Calculated properties

According to binary-encounter-Bethe (BEB) theory on G0W0 levels//ωB97X-D3(BJ), gaseous AsH(NEtMe)2 (name: bis(ethylmethylamino)arsine) (remark: not checked against measurements) has a total cross section for ionization by electron impact at 8 eV of 0.0126 Å², a total cross section for ionization by electron impact at 10 eV of 0.630 Å², a total cross section for ionization by electron impact at 12 eV of 1.66 Å², a total cross section for ionization by electron impact at 15 eV of 4.43 Å², a total cross section for ionization by electron impact at 20 eV of 10.6 Å² and a total cross section for ionization by electron impact at 30 eV of 19.5 Å².